DFT results

germanium monovacancy near the interface of SiO2 with the (001) face of germanium, 0.8 Å into the Ge from interface 1, at a site bonded to 2 Ge + 2 O by TASK (remark: one site in one model; one charge is only metastable; includes a wider rearrangement of the stack; not converged with the cell's size; the same calculation in HSE06 missed its lab check) → thermodynamic charge-state transition energy (+1/0) from the top of the germanium valence band -0.35 eV
monoclinic-phase HfO2(010) capacitor with Mo(110) electrodes and 5.6 excess O atoms per nm², O atom (bonded to 1 Hf at 1.97 Å and 2 Mo at 2.03 to 2.09 Å; 3.4 Å from the defect's centre; 1.3 Å outside the electrode's outer plane) at Y on Hf's site (3.0 Å into the monoclinic HfO2(010) from the electrode's outer plane) in a stack by PBEsol ΔSCF on r2SCAN geometries (remark: atoms' shifts narrowly missed their lab check; one small model of the interface; atoms move off their sites) → O 1s BE shift vs. the same atom without the defect 0.40 eV, contribution of initial-state effects to the oxygen 1s XPS shift compared with the same atom without the defect 0.63 eV, final-state term of ΔE_B(O 1s) relative to the same atom in the defect-free model -0.23 eV
non-crystalline Ga2O3, O atom (bonded to 3 Ga; 2.49 Å from the defect) at an O vacancy with one H 2.3 Å away (charge -1; as H on metal; the missing O was bonded to 3 Ga; the metals nearest to the vacant site are Ga at 1.0 Å, Ga at 1.7 Å, Ga at 3.0 Å, Ga at 3.5 Å and Ga at 3.6 Å) by r2SCAN (remark: not checked against measurements; a learned potential made the glass; metals trap two of the electrons; includes a lasting rearrangement of the glass; without the cell's charged background, about 0.2 eV higher per unit of positive charge; with the core hole its sign may differ) → initial-state O 1s binding energy relative to the average for oxygen in the defect-free film 0.23 eV, O 1s binding energy shift in the initial-state approximation, relative to the same atom without the defect -0.37 eV
amorphous gallium zinc oxide with an atomic Ga:Zn ratio of 5:1, Ga atom (bonded to 4 O; 3.43 Å from the defect) at interstitial H (charge -1; as a hydroxyl; nearest metals Ga at 2.5 Å, Zn at 2.5 Å, Ga at 2.6 Å, Ga at 2.7 Å and Ga at 2.9 Å) by r2SCAN (remark: not checked against measurements; a learned potential made the glass; metals trap two of the electrons; without the cell's charged background, about 0.2 eV higher per unit of positive charge; with the core hole its sign may differ) → initial-state Ga 1s binding energy relative to the average for gallium in the defect-free film 0.15 eV, Ga 1s binding energy shift in the initial-state approximation, relative to the same atom without the defect 0.11 eV
hydroxylated MgO(111) at a bridging OH density of 13.1 nm⁻², reaction O-Mg(C5H5)* + O3 → O-Mg(C5H5O3)* (oxidant's insertion; following O-H* + MgCp2 → O-Mg(C5H5)* + CpH; the grafted Mg is bonded to one O and two OH of the surface), surface cell area 0.91 nm² by rev-vdW-DF2//r2SCAN+rVV10 (remark: not checked against measurements) → E_rxn (product vs. separated reactants) -1.10 eV
TiN(111) slab capped by a complete layer of NH in place of the next N plane, Hf atom (bonded to 4 O, and to 3 N of the surface) of intact adsorbed Hf(OMe)4, θ = 1.08 nm⁻² by RPBE ΔSCF on r2SCAN+rVV10 geometries (remark: not checked against measurements; an idealized termination; less sure for a transition metal in a compound) → core-level Hf 4f7/2 binding-energy shift (relative to Hf bonded to 4 O in gaseous Hf(OMe)4, after adding the adsorbate-free surface's work function) -3.20 eV
bare β-Mo2N(001), ordered monolayer of the phosphonic acid C4H11O3P (R-PO(OH)2 → RPO3H* + ½ H2, R = butyl), 3.69 molecules per nm², 2 per cell by optB88-vdW on rev-vdW-DF2 geometries (remark: this kind of calculation missed its lab check; r2SCAN+rVV10's magnetism here may be an artefact; such changes were mostly too negative; noisy by about 0.05 eV; protons moved, so the layer isn't quite the equation's product) → work function change upon coating -1.06 eV
amorphous Ta3N5, reaction Ta-N + NH3 → Ta-NH2 + H-N of one molecule with one Ta-N bond, at one 1.97 Å bond picked for a low transition state, with the attacked Ta bonded to 5 N, and the leaving N to 3 Ta at angles of 100° and 135° to the bond, with the molecule beside it, before it reacts by r2SCAN+rVV10 (remark: a learned potential made the glass; other bonds change too) → distance between the attacked Ta and the leaving N 1.99 angstrom, d(Ta–N) between the attacked atom and the N from the molecule 3.10 angstrom, distance between the attacking molecule's nitrogen and the transferring hydrogen 1.03 angstrom, d(N_leaving–H_transferred) 1.84 angstrom
HfZrO4 [Pc], Mg on Hf's site next to W on Hf's site, polar orthorhombic phase, Hf and Zr in alternate (001) planes, charge 0, atom: W with 7 O at 1.79 to 2.22 Å, part of the defect by r2SCAN → net Bader charge on W in the ground state 3.03 e
amorphous indium gallium zinc oxide with an atomic ratio of In:Ga:Zn = 1:2:1, Ga atom (neighbours O at 1.84, 1.85 and 1.87 Å; nearest metal Zn at 2.69 Å; 1.87 Å from the defect) with the most spin in its sphere at an O vacancy holding one H (charge 0; as H on metal; the missing O was bonded to 2 Ga and 1 Zn; nearest metals Zn at 1.7 Å, Ga at 1.9 Å, Ga at 1.9 Å, Ga at 3.1 Å and Zn at 3.3 Å) by LAK on r2SCAN geometries (remark: a learned potential made the glass; it may ionize in a larger cell; this form is never the stable one in HSE06) → s-orbital spin population in the atom's PAW sphere 0.114 electrons, p spin population ρ_p inside the atom's PAW sphere 0.096 electrons, d-projected spin population within the atomic PAW sphere 0.006 electrons
F-terminated amorphous HfO2 (6.7 F nm⁻²), surface Hf atom (bonded to 5 O and F, and to N of the adsorbate; 3.4 Å below the adsorbate-free surface's top heavy atom) beside intact adsorbed trisilylamine, θ = 0.84 nm⁻² by r2SCAN ΔSCF on r2SCAN+rVV10 geometries (remark: its lab check passed, but had no case like this; one small patch, and a learned potential made the glass; the surface is metastable, as it has a lower form; less sure for a transition metal in a compound) → hafnium 4f7/2 core-electron binding energy shift (ΔCEBE) from the same level in the substrate 0.51 eV, Hf 4f7/2 CLS in the initial-state approximation, relative to the substrate peak 0.47 eV, Hf 4f7/2 final-state shift vs. the substrate line 0.04 eV
aqueous cleavage of the Si-O bond of Si(OH)-O at a corner of the cage Si4O6, whose other corners bear H (a cluster model of SiO2) by water (helped by H3PO4), extra explicit waters: 3, etchant: 1 M, mechanism: associative by ωB97M-V/SMD//B3LYP-D4 (remark: this method missed its lab check) → ΔE‡_elec(gas) contribution to ΔG‡ (25 °C) 23.8 kJ/mol, solvation part of ΔG_act (continuum model, T = 25 °C) -19.3 kJ/mol, zero-point energy contribution to the Gibbs free energy of activation at 25 °C 1.1 kJ/mol, thermal enthalpy contribution to the Gibbs free energy of activation at 25 °C -0.2 kJ/mol, entropy term (-TΔS) of the free energy barrier at 25 °C 57.7 kJ/mol
Ag atom inserted into amorphous Ru50Ti50, initially placed in the largest voids and relaxed, averaged over sites by r2SCAN (remark: this method missed its lab check; a learned potential made the glass; a lower path may be missing; the glass settled further at some sites; other atoms move most in some hops; single hops understate the barrier to diffusion) → E_m of the easiest single hop 1.22 eV
amorphous Ru30Si45O25, melt-quenched, atoms at rest by r2SCAN + Kubo-Greenwood on PBEsol geometries (remark: this method missed its lab check on glasses; the true value may be far higher, owing to localization; glasses richer in Si come out far too low; its elements have begun to separate, so it may depend on the cell's size; a learned potential made the glass) → ρ(T → 0) 828 μΩ·cm
bismuth adatom on rhenium (0001) by r2SCAN+rVV10 → shortest interatomic distance to Re at the equilibrium adsorption site (lowest in energy) 2.81 angstrom, adatom z coordinate at its ground-state site, with the clean surface's topmost atom at z = 0 2.38 angstrom, Bader partial charge at the energetically preferred site 0.12 e, magnitude of the Hirshfeld atomic spin population N↑ − N↓ of the adatom at the minimum-energy site 0.00 μB, ΔE_hcp-fcc 0.121 eV
amorphous gallium zinc oxide with an atomic Ga:Zn ratio of 1:1, O atom (bonded to 1 Ga and 3 Zn; 3.75 Å from the defect) at an O vacancy holding two H (charge +2; as one H on metal and a hydroxyl; the missing O was bonded to 2 Ga and 1 Zn; nearest metals Ga at 1.7 Å, Ga at 1.9 Å, Zn at 2.3 Å, Zn at 2.7 Å and Ga at 3.4 Å) by LAK on r2SCAN geometries (remark: such values missed their lab check; a learned potential made the glass) → ¹⁷O QCC (C_Q) -2.84 MHz